Simulation summary

crystal; space group; system; method; remark; result
Mn3FeNi2; P4/mmm; ε_biax = +3% in the (110) plane, all other strains zero; SevenNet-l3i5 (machine-learned potential); doubtful: it relaxed to a cell whose proportions differ from the given one's by over 8%; "energy relative to the unstrained cell 33.08 meV/atom; mean in-plane stress, positive in tension 12.37 GPa"
BaYCuS3; Cmcm; +2.25% shear strain between [001] and [010]; DFT-PBEsol; -; "energy relative to the unstrained cell 0.393 meV/atom; shear stress 0.262 GPa"